harmonic transition-state theory on RPBE//rev-vdW-DF2 run on surface reaction SiF3CH3_ads → CH3_ads + SiF3_ads over Ir(111) (remark: a much lower path may exist; DFT didn't follow the whole path; the reactant is unbound in this method, so this means little) finished: log10 of the forward rate constant in s⁻¹ at 200 °C = -6.5, log10 of the forward rate constant in s⁻¹ at 300 °C = -3.4, log10 of the forward rate constant in s⁻¹ at 400 °C = -1.2
harmonic transition-state theory on r²SCAN+rVV10//rev-vdW-DF2 run on reaction cyclo[CH(CH(CH3)2)CH2CH2CH(CH3)CH2CH2]* → cyclo[C(CH(CH3)2)CH2CH2CH(CH3)CH2CH2]* + H* on Ru(10-15) (remark: the same calculation in rev-vdW-DF2 missed its lab check on barriers) finished: log10 of the forward rate constant in s⁻¹ at 200 °C = 6.7, log10 of the forward rate constant in s⁻¹ at 300 °C = 7.7, log10 of the forward rate constant in s⁻¹ at 400 °C = 8.5, lg(k_rev/s⁻¹) at 300 °C, site-normalised, unit coverages = 4.5, base-10 logarithm of the reactive sticking coefficient at 300 °C = 0.0
harmonic transition-state theory on rev-vdW-DF2 run on reaction Mo((CH3)3CN)2(N(CH3)2)2* → Mo((CH3)3CN)2(CH3NCH2)(N(CH3)2)* + H* on Mo(110) precovered with 11.4 Si per nm², 1.75 nm² cell (remark: this method missed its lab check on clean surfaces' barriers; the surface itself rearranges; the barrier may be too high, as the path starts above the reactants' lowest state; may be too fast, as any rise to the separated fragments isn't counted) finished: log10 of the forward rate constant in s⁻¹ at 200 °C = 3.0, log10 of the forward rate constant in s⁻¹ at 300 °C = 4.9, log10 of the forward rate constant in s⁻¹ at 400 °C = 6.2
harmonic transition-state theory on optB88-vdW//rev-vdW-DF2 run on elementary step CH3CNHCH2* + * → CH3CNHCH* + H* on Rh(111) (remark: the same calculation in rev-vdW-DF2 missed its lab check on barriers) finished: log10 of the forward rate constant in s⁻¹ at 200 °C = 9.6, log10 of the forward rate constant in s⁻¹ at 300 °C = 10.3, log10 of the forward rate constant in s⁻¹ at 400 °C = 10.9, lg(k_rev/s⁻¹) at 300 °C, site-normalised, unit coverages = 7.0
harmonic transition-state theory on rev-vdW-DF2 run on the reaction HiPr-amd* → iPr-amd* + H* on Co/Si-terminated CoSi2(110), HiPr-amd: N,N'-diisopropylacetamidine, iPr-amd: N,N'-diisopropylacetamidinate (remark: this method missed its lab check on barriers) finished: log10 of the forward rate constant in s⁻¹ at 200 °C = 6.8, log10 of the forward rate constant in s⁻¹ at 300 °C = 8.0, log10 of the forward rate constant in s⁻¹ at 400 °C = 8.9, lg(k_rev/s⁻¹) at 300 °C, site-normalised, unit coverages = 5.4, base-10 logarithm of the reactive sticking coefficient at 300 °C = 0.0
harmonic transition-state theory on r²SCAN+rVV10//rev-vdW-DF2 run on the reaction AlH(Me-amd)* → Al(Me-amd)* + H* on Al/Ir-terminated IrAl(110), Me-amd: N,N'-dimethylacetamidinate (remark: the same calculation in rev-vdW-DF2 missed its lab check on barriers; a bond is so stretched that an adsorbate may be little more than its pieces) finished: log10 of the forward rate constant in s⁻¹ at 200 °C = 11.5, log10 of the forward rate constant in s⁻¹ at 300 °C = 11.8, log10 of the forward rate constant in s⁻¹ at 400 °C = 12.1
harmonic transition-state theory on rev-vdW-DF2 run on SiClI3* decomposition to SiI3* + Cl* on the Si termination of C49-TiSi2(021) in the a < c < b cell setting (remark: this method missed its lab check on barriers; the path may rise further; only an estimate, as no saddle converged; further bonds break past the saddle) finished: log10 of the forward rate constant in s⁻¹ at 200 °C = 10.3, log10 of the forward rate constant in s⁻¹ at 300 °C = 10.6, log10 of the forward rate constant in s⁻¹ at 400 °C = 10.9, base-10 logarithm of the reactive sticking coefficient at 300 °C = -2.0
harmonic transition-state theory on rev-vdW-DF2 run on reaction MoF* → Mo* + F* on Si-terminated tetragonal MoSi2(112) precovered with 12.1 F per nm², 1.24 nm² cell (remark: this method missed its lab check on clean surfaces' barriers; the surface itself rearranges; the barrier may be too high, as the path starts above the reactants' lowest state; the layer rearranges into a higher form than its reference, and a lower one may exist; may include a further rebuilding of the surface; may be too fast, as any rise to the separated fragments isn't counted) finished: log10 of the forward rate constant in s⁻¹ at 200 °C = -15.8, log10 of the forward rate constant in s⁻¹ at 300 °C = -10.9, log10 of the forward rate constant in s⁻¹ at 400 °C = -7.5
harmonic transition-state theory on optB88-vdW//rev-vdW-DF2 run on elementary step CH3N(CH3)CH2C(CH3)(O)O* + * → CH3N(CH2)CH2C(CH3)(O)O* + H* on Cu(111) (remark: the same calculation in rev-vdW-DF2 missed its lab check on barriers) finished: log10 of the forward rate constant in s⁻¹ at 200 °C = 5.1, log10 of the forward rate constant in s⁻¹ at 300 °C = 6.6, log10 of the forward rate constant in s⁻¹ at 400 °C = 7.7, lg(k_rev/s⁻¹) at 300 °C, site-normalised, unit coverages = 11.0
harmonic transition-state theory on rev-vdW-DF2 run on Al(CH3)2Cl* dissociation to Al(CH3)2* + Cl* over N-precovered (10.9 nm⁻²), Al-terminated θ-CuAl2(001), 1.46 nm² cell (remark: this method missed its lab check on clean surfaces' barriers; the surface itself rearranges; may include a further rebuilding of the surface) finished: log10 of the forward rate constant in s⁻¹ at 200 °C = 4.2, log10 of the forward rate constant in s⁻¹ at 300 °C = 5.8, log10 of the forward rate constant in s⁻¹ at 400 °C = 7.0, lg(k_rev/s⁻¹) at 300 °C, site-normalised, unit coverages = 12.6
harmonic transition-state theory on r²SCAN+rVV10//rev-vdW-DF2 run on reaction Al(CH3CH(CH2)CH3)2(N(CH3)2)* → Al(CH3CH(CH2)CH3)(N(CH3)2)* + CH3CH(CH2)CH3* on Al-terminated γ-TiAl(110) (remark: the same calculation in rev-vdW-DF2 missed its lab check on barriers; the slab's lower magnetic state isn't used) finished: log10 of the forward rate constant in s⁻¹ at 200 °C = 12.4, log10 of the forward rate constant in s⁻¹ at 300 °C = 12.4, log10 of the forward rate constant in s⁻¹ at 400 °C = 12.5, lg(k_rev/s⁻¹) at 300 °C, site-normalised, unit coverages = 8.5, base-10 logarithm of the reactive sticking coefficient at 300 °C = 0.0
harmonic transition-state theory on RPBE//rev-vdW-DF2 run on C5H6(a) → C5H5(a) + H(a) on CoSi(100) (Co/Si-terminated) finished: log10 of the forward rate constant in s⁻¹ at 200 °C = 8.5, log10 of the forward rate constant in s⁻¹ at 300 °C = 9.5, log10 of the forward rate constant in s⁻¹ at 400 °C = 10.1, lg(k_rev/s⁻¹) at 300 °C, site-normalised, unit coverages = 8.3, base-10 logarithm of the reactive sticking coefficient at 300 °C = -6.6
harmonic transition-state theory on optB88-vdW//rev-vdW-DF2 run on elementary step *Al(N(CH3)2)2Cl → *Al(N(CH3)2)Cl + *N(CH3)2 over the Al–Ni-terminated NiAl (110) facet (remark: the same calculation in rev-vdW-DF2 missed its lab check on barriers; close to its periodic image, so may depend on the cell's size) finished: log10 of the forward rate constant in s⁻¹ at 200 °C = 5.5, log10 of the forward rate constant in s⁻¹ at 300 °C = 6.9, log10 of the forward rate constant in s⁻¹ at 400 °C = 8.0, lg(k_rev/s⁻¹) at 300 °C, site-normalised, unit coverages = 11.3, base-10 logarithm of the reactive sticking coefficient at 300 °C = 0.0
harmonic transition-state theory on RPBE//rev-vdW-DF2 run on reaction Ti(N(CH3)2)2Cl2* → Ti(N(CH3)2)Cl2* + N(CH3)2* on Al-terminated Al3Ti(110) finished: log10 of the forward rate constant in s⁻¹ at 200 °C = 8.3, log10 of the forward rate constant in s⁻¹ at 300 °C = 9.2, log10 of the forward rate constant in s⁻¹ at 400 °C = 9.9, lg(k_rev/s⁻¹) at 300 °C, site-normalised, unit coverages = 3.5, base-10 logarithm of the reactive sticking coefficient at 300 °C = -11.7
harmonic transition-state theory on r²SCAN+rVV10//rev-vdW-DF2 run on reaction Ta(CH3)3Cl2* + SiCl3* → Ta(CH3)3Cl* + SiCl4* on the Si-terminated TaSi2(10-12) surface (remark: the same calculation in rev-vdW-DF2 missed its lab check on barriers) finished: 200 °C forward rate constant per site at unit coverages, log10(k/s⁻¹) = -4.8, 300 °C forward rate constant per site at unit coverages, log10(k/s⁻¹) = -1.7, 400 °C forward rate constant per site at unit coverages, log10(k/s⁻¹) = 0.6, lg(k_rev/s⁻¹) at 300 °C, site-normalised, unit coverages = 3.1